Calculated properties

| Crystal | Case | Method | Remark | Energy cost of removal at the easiest site found, with any ligands abstracted from the surface [eV] |
|---|---|---|---|---|
| initially bare Ir(100), after adsorbing 13.6 O per nm² | removal of one surface atom as Ir(g), 1.18 nm² cell | rev-vdW-DF2//r²SCAN+rVV10 | not checked against measurements; an upper bound | 9.84 |
| Si(111)-(2×2) with adatoms and rest atoms and 5.9 HF nm⁻² adsorbed on the initially clean surface | removal of one surface atom as SiF3(g), 1.53 nm² supercell | RPBE//r²SCAN+rVV10 | not checked against measurements; a rebuilt layer, which a real surface needn't reach; an upper bound | 2.70 |
| Si0.5Ge0.5(100)-(2×1), with one H on each dimer atom, after adsorbing 19.6 O per nm² | removal of one surface atom as Si(g), 1.23 nm² cell | HSE06//r²SCAN+rVV10 | not checked against measurements; a rebuilt layer, which a real surface needn't reach; an upper bound; one random arrangement of the alloy | 8.00 |
| Ge(111) terminated with 1 ML Cl (one per top Ge atom) and carrying an extra 3.2 Cl/nm² | removal of one surface atom as GeCl2(g), 1.25 nm² supercell | r²SCAN+rVV10 | not checked against measurements; a rebuilt layer, which a real surface needn't reach; an upper bound | 0.94 |
| initially bare 4H-SiC(11-20), after adsorbing 14.9 S per nm² | removal of one surface atom as CS2(g), 1.07 nm² cell | rev-vdW-DF2//r²SCAN+rVV10 | not checked against measurements; a rebuilt layer, which a real surface needn't reach; an upper bound | 2.83 |
| a-Si2N2O with NH2, OH and NH at 1.7, 3.4 and 3.4 per nm² respectively, after adsorption of 5.1 HF per nm² | removal of one surface atom as NH3(g), 1.18 nm² supercell | rev-vdW-DF2//r²SCAN+rVV10 | not checked against measurements; a rebuilt layer, which a real surface needn't reach; an upper bound; one patch of a glass that a learned potential made; the starting surface has a lower form | 0.64 |
| initially bare InP(110), after adsorbing 2.7 Cl per nm² | removal of one surface atom as InCl3(g), 1.47 nm² cell | rev-vdW-DF2//r²SCAN+rVV10 | not checked against measurements; a rebuilt layer, which a real surface needn't reach; an upper bound | 4.66 |
| fluorinated anatase TiO2(001) slab (F_term = 4.7 nm⁻²) + 4.7 HF nm⁻² | removal of one surface atom as TiF4(g), 1.28 nm² supercell | r²SCAN+rVV10 | not checked against measurements; a rebuilt layer, which a real surface needn't reach; an upper bound | 2.65 |
| diamond(100)-(2×1), with one H on each dimer atom, after replacing 15.8 H per nm² by F | removal of one surface atom as CF4(g), 1.01 nm² supercell | HSE06//r²SCAN+rVV10 | not checked against measurements; an upper bound | 6.81 |
| rearranged form of hydroxylated hexagonal La2O3(0001), with OH, after replacing 10.0 OH per nm² by Br | removal of one surface atom as LaBr3(g), 1.20 nm² cell | r²SCAN+rVV10 | not checked against measurements; a rebuilt layer, which a real surface needn't reach; an upper bound | 6.14 |
| GaN(0001) after 7.6 HF per nm² adsorb on a surface having three Ga–OH and one Ga–H2O per four top-layer Ga atoms | removal of one surface atom as NH3(g), 1.05 nm² supercell | HSE06//r²SCAN+rVV10 | not checked against measurements; a rebuilt layer, which a real surface needn't reach; an upper bound; the polar slab has an unscreened field; the starting surface has a lower form | 1.49 |
| Cl adsorbed on clean Rh(111), coverage 8.0 nm⁻² | removal of one surface atom as RhCl3(g), 0.75 nm² supercell | rev-vdW-DF2//r²SCAN+rVV10 | not checked against measurements; an upper bound; r2SCAN+rVV10's magnetism here may be an artefact | 5.43 |
| initially bare c-TaN(100), with 5.2 N per nm² each exchanged for 3 F | removal of one surface atom as Ta(g), 0.77 nm² supercell | r²SCAN+rVV10 | not checked against measurements; a rebuilt layer, which a real surface needn't reach; an upper bound; r2SCAN+rVV10's magnetism here may be an artefact; the slab may be too thin; the starting surface has a lower form | 8.74 |